Simulation summary

(CH3)3CNH/Mo(110) | r2SCAN+rVV10//rev-vdW-DF2 (remark: the same calculation in rev-vdW-DF2 missed its lab check) | formation energy (against CH4(g), NH3(g) and H2(g)) 1.29 eV
O vacancy near the interface in Hf0.5Zr0.5O2/SiO2/Si(001), 1.8 Å into the amorphous Hf0.5Zr0.5O2 from interface 3, the second interface of SiO2 with Hf0.5Zr0.5O2, at a site bonded to 1 Hf + 1 Si, Fermi level at the VBM of Si, against O2 molecules | HSE06 (remark: one site in one model; not converged with the cell's size; not checked against measurements) | formation energy (charge +1) 7.15 eV
CH3C(O)CHC(CH)O/CoSi2(111) (Si-terminated) | rev-vdW-DF2 (remark: this method missed its lab check) | formation energy (against CH4(g), H2O(g) and H2(g)) 4.66 eV
WH2/W(110) | optB88-vdW//rev-vdW-DF2 (remark: the same calculation in rev-vdW-DF2 missed its lab check) | formation energy (against W(s) and H2(g)) -0.19 eV
CH2 adsorbed on the Rh(111) surface precovered with 7.9 × 10^14 CH3/cm², A = 1.01 nm² | RPBE//rev-vdW-DF2 (remark: the same calculation in rev-vdW-DF2 missed its lab check on clean surfaces; the layer rearranges into a higher form than its reference, and a lower one may exist; the search may have missed a lower arrangement of the layer) | formation energy (against CH4(g) and H2(g)) 2.22 eV | change in adsorption energy from the clean surface (positive if weaker) 1.03 eV
F_O defect in a-In-Ga-Zn-O with a cation ratio of In:Ga:Zn = 2:2:1, site: O, original coordination: 2 Ga (1.83, 1.87 Å) + 1 In (2.19 Å), Fermi level: CBM, reference states: ½F2 and ½O2 | HISS (remark: a learned potential made the glass; not checked against measurements; one site in one model) | formation energy (charge +1) -0.25 eV | formation energy (charge -1) 0.47 eV
O-vacancy defect near the interface between Si4O5N2 and Si(001), d = 4.8 Å into a-Si4O5N2 from interface 2, 2 Si nearest neighbors, E_F − E_V(Si) = 0, O2-molecule chemical potential | HISS (remark: one site in one model; not checked against measurements) | formation energy (charge 0) 6.02 eV
interstitial O in amorphous Ga-Zn-O with an Ga/Zn atomic ratio of 1/5, peroxide dumbbell when relaxed at charge 0, O–Zn bonds of 1.99/2.02 Å at one end and 2.05/2.12 Å at the other, ε_F at CBM, vs. ½O2 | r2SCAN (remark: a learned potential made the glass; not checked against measurements, and a related check on crystals missed; one site in one model) | formation energy (charge 0) 0.45 eV | formation energy (charge -2) -1.51 eV
AlH3Cl adsorbed on Al-terminated γ-TiAl(110) | RPBE//rev-vdW-DF2 (remark: the same calculation in rev-vdW-DF2 missed its lab check; a bond is so stretched that an adsorbate may be little more than its pieces) | formation energy (against Al(s), HCl(g) and H2(g)) -1.98 eV
Mo2N(001) slab (β phase, Mo/N termination) with Mo(NH2)F6 adsorbed | RPBE//rev-vdW-DF2 (remark: the same calculation in rev-vdW-DF2 missed its lab check) | formation energy (against Mo(s), HF(g), NH3(g) and H2(g)) -3.87 eV
interstitial hydrogen near the interface between amorphous Al2O3 and the underlying amorphous InGa3Zn2O8, 0.6 Å into the amorphous Al2O3 from interface 1, bonded to 1 O at charge +1, bonded to 2 O at charge -1, Fermi level at the VBM of amorphous InGa3Zn2O8, against H2 molecules | r2SCAN (remark: one site in one model; not checked against measurements) | formation energy (charge +1) -2.33 eV
N-for-O substitution in amorphous In-Zn oxide with 1 In to every 1 Zn, on the oxygen site formerly bound to zinc at 1.95 and 2.08 Å and to indium at 2.07 and 2.14 Å, Fermi energy at the conduction band edge, with respect to ½N2 and ½O2 | r2SCAN (remark: a learned potential made the glass; not checked against measurements, and a related check on crystals missed; a single hole may be bound too weakly; one site in one model) | formation energy (charge 0) 4.81 eV
F_O defect in a-In-Ga-Zn-O with a cation ratio of In:Ga:Zn = 1:3:2, on the site of the oxygen atom that had bonds of 1.84, 1.88 and 2.22 Å to Ga, Zn and In, E_F at the bottom of the conduction band, with respect to ½F2 and ½O2 | HSE06 (relaxed in HSE06) (remark: a learned potential made the glass; not checked against measurements; one site in one model) | formation energy (charge +1) -0.43 eV
adsorbed CH3C(N)NH2 on Al/Co-terminated CoAl(110) | r2SCAN+rVV10//rev-vdW-DF2 (remark: the same calculation in rev-vdW-DF2 missed its lab check; the slab's lower magnetic state isn't used) | formation energy (against CH4(g), NH3(g) and H2(g)) 1.07 eV
adsorbed Al(CH3)3Cl on Al/Ni-terminated NiAl(110) | rev-vdW-DF2 (remark: this method missed its lab check) | formation energy (against Al(s), CH4(g), HCl(g) and H2(g)) 0.30 eV
low-density amorphous InGaZnO4 (5.24 g/cm³) containing one interstitial O2 molecule, at the edge of a void, where it stays an S = 1 O2 molecule at net charge 0, neither O attached to a metal, electron chemical potential at the CBM, O2 gas reservoir | HSE06 (remark: a learned potential made the glass; not checked against measurements, and a related check on crystals missed; without dispersion; one site in one model) | formation energy (charge 0) 0.03 eV | formation energy (charge -1) -0.22 eV | formation energy (charge -2) -0.57 eV
a Ge vacancy near the interface of pseudomorphic Si0.5Ge0.5 on Si(001), 3.5 Å into the Si0.5Ge0.5 from interface 1, at a site bonded to 2 Ge + 2 Si, Fermi level at the VBM of Si0.5Ge0.5, against Ge | HISS (remark: one site in one model; not checked against measurements) | formation energy (charge -1) 4.40 eV | formation energy (charge -2) 5.07 eV
CCHCHCHCHC adsorbate on the Si termination of TiSi(210) (axis convention b < c < a) | optB88-vdW//rev-vdW-DF2 (remark: the same calculation in rev-vdW-DF2 missed its lab check) | formation energy (against CH4(g) and H2(g)) 6.61 eV
V_O in a-In-Ga-Zn-O (In:Ga:Zn = 3:2:1), average over sites, Fermi energy at the conduction band bottom, with respect to ½O2 | r2SCAN (remark: a learned potential made the glass; not checked against measurements; some of its traps are shallow in r2SCAN, and may ionise in a larger cell) | formation energy (charge 0) 3.73 eV
HfI2 adsorbate on the Si termination of HfSi(210) (axis convention b < c < a) | r2SCAN+rVV10//rev-vdW-DF2 (remark: the same calculation in rev-vdW-DF2 missed its lab check) | formation energy (against Hf(s), HI(g) and H2(g)) -4.40 eV
homoepitaxial Ru adatom on hcp Ru(0001), supercell enlarged to 150 sites, unreconstructed | r2SCAN (remark: not checked against measurements; uses lower magnetic states in which it wasn't relaxed) | formation energy (against the bulk) 1.37 eV
N(CH3)2 adsorbed on Si-terminated tetragonal MoSi2(112) precovered with 1.6 N(CH3)2 per nm², A = 1.24 nm² | rev-vdW-DF2 (remark: this method missed its lab check on clean surfaces) | formation energy (against CH4(g), NH3(g) and H2(g)) 0.77 eV | change in adsorption energy from the clean surface (positive if weaker) 0.14 eV
an O vacancy near the interface of HfO2 on Si(001), 3.2 Å into the amorphous HfO2 from interface 2, the lower (001) face of Si against HfO2, at a site bonded to 3 Hf, Fermi level at the VBM of Si, against O2 molecules | r2SCAN (remark: one site in one model; not checked against measurements) | formation energy (charge +1) 6.03 eV | formation energy (charge 0) 6.91 eV
Si(CH3)(N(C(CH3)(NCH3))(CH3))–Co(0001) adsorption system | RPBE//rev-vdW-DF2 (remark: the same calculation in rev-vdW-DF2 missed its lab check) | formation energy (against CH4(g), NH3(g), SiH4(g) and H2(g)) 5.30 eV
near-interface oxygen vacancy in a-Al2O3/a-InGaZnO4, 4.2 Å from interface 2 in a-Al2O3, coordinated by 3 Al, E_F at the a-InGaZnO4 VBM, chemical potential referenced to O2 molecules | r2SCAN (remark: one site in one model; not converged with the cell's size; not checked against measurements) | formation energy (charge 0) 6.70 eV
H2O/2OH defect from one additional water molecule in amorphous In-Ga-Zn-O (cation composition 2:3:1), at a site beside a void where it rests at charge 0 as two hydroxyls, with O bonded to Ga at 1.92 Å, In at 2.26 Å, and O bonded to Ga at 1.85 Å, In at 2.28 Å, Fermi level at the conduction band minimum, against water vapour | HSE06 (remark: a learned potential made the glass; not checked against measurements, and a related check on crystals missed; without dispersion; one site in one model) | formation energy (charge 0) -1.03 eV
interstitial F in amorphous Ga-Zn-O with an Ga/Zn atomic ratio of 1/1, site where it relaxes to a fluoride ion in charge state -1, F coordinated to two Zn atoms at 1.96 and 2.09 Å, E_F at the CBM, relative to ½F2 | DD-PBE0 (remark: a learned potential made the glass; not checked against measurements; one site in one model) | formation energy (charge -1) -4.07 eV
Ti(CH3CH(CH3)OH)(CH3CH(CH3)O)3(NH) adsorbed on N/Ti-terminated TiN(100) | RPBE//rev-vdW-DF2 (remark: the same calculation in rev-vdW-DF2 missed its lab check) | formation energy (against Ti(s), CH4(g), H2O(g), NH3(g) and H2(g)) 7.19 eV
N_O defect in a-In-Ga-Zn-O with a cation ratio of In:Ga:Zn = 5:1:6, on the site of the oxygen atom that had bonds of 1.83, 1.90 and 2.20 Å to Ga, Zn and In, E_F at the bottom of the conduction band, with respect to ½N2 and ½O2 | DD-PBE0 (remark: a learned potential made the glass; not checked against measurements, and a related check on crystals missed; one site in one model) | formation energy (charge +1) 4.72 eV | formation energy (charge -1) 4.09 eV
atomic C coadsorbed with 3.9 preadsorbed O atoms per nm² on Ir(111), A = 1.03 nm² | rev-vdW-DF2 (remark: this method missed its lab check on clean surfaces) | formation energy (against CH4(g) and H2(g)) 1.72 eV | change in adsorption energy from the clean surface (positive if weaker) 0.34 eV
SiI2N(CH3)2/TaSi2(10-12) (Si-terminated) | r2SCAN+rVV10//rev-vdW-DF2 (remark: the same calculation in rev-vdW-DF2 missed its lab check) | formation energy (against CH4(g), NH3(g), SiH4(g), HI(g) and H2(g)) -1.66 eV
OSiO/NbSi2(10-12) (Si-terminated) | optB88-vdW//rev-vdW-DF2 (remark: the same calculation in rev-vdW-DF2 missed its lab check) | formation energy (against H2O(g), SiH4(g) and H2(g)) -2.93 eV